DFT results

| Crystal | System | Method | Remark | (+1/-1) charge transition level above the a-Si₃N₄ VBM [eV] |
|---|---|---|---|---|
| an N vacancy with added O near the interface of SiO2 on Si3N4 | 0.7 Å into the amorphous Si3N4 from interface 1 | TASK | one site in one model; the same calculation in HSE06 missed its lab check | 2.86 |